[r²SCAN+rVV10] perovskite polymorph of CaGeO₃, Pnma (No. 62), unstressed, pseudo-cubic axes ordered a ≤ b ≤ c (remark: not checked against measurements; from finite fields, so perhaps 2-3% low): clamped-ion permittivity ε∞,a = 4.03, ε∞ (E ∥ b) = 4.05, optical dielectric constant along the c axis = 4.05